First-principles data

InGaAl10Sb2As10 (space group Fmm2) | r2SCAN meta-GGA | enthalpy of mixing ΔH_mix from the Pmm2 end members InAl5SbAs5 and GaAl5SbAs5 0.754 meV/atom